compound, space group, system, experiment, method, remark, computed band gap E_g [eV]
ordered Ca0.5Sr0.5O2, C2/m, at 12 GPa, -, DFT (r2SCAN), -, 3.39
TiNbNi2Zn2, P-3m1, +1.5% biaxial strain in the (0001) plane, -, AM05, -, 0.00
C4N5Se3, P-1, on the lattice of C4N5S3, -, rVV10, -, 0.00
CuTiSc2, P4/mmm, "-1.5% uniaxial strain along [001], other dimensions held", -, DFT (PBEsol), -, 0.00
AlCd3Ni4, I4/mmm, -, -, hybrid DFT (HSE06), -, 0.00
BaPO3, Fm-3m, -, -, DFT (PBEsol), -, 1.02
NiIr5Ge4, Pm, on the lattice of Co5NiGe4, -, BEEF-vdW, -, 0.00
Cu3Pt, Pm-3m, +3% uniaxial strain along [110], "unstrained Cu3Pt (ordered L1_2, Pm-3m): band gap = 0 eV (metallic, no gap)", hybrid DFT (HSE06), -, 0.00
VNbY2O8, I-4m2, +0.5% biaxial strain in the (110) plane, -, hybrid DFT (HSE06), -, 5.01
In5AlAs6, P31m, on the lattice of AlIn5Sb6, -, B1WC, "doubtful: the run may have ended in a false, metastable or unconverged electronic or spin state", 0.35
Hg2Cd3Se3Te2, R3m, -, -, DFT (r2SCAN), -, 0.00
Pb3Ge2Sn, I-4m2, -1.5% biaxial strain in the (001) plane, -, hybrid DFT (HSE06), -, 0.00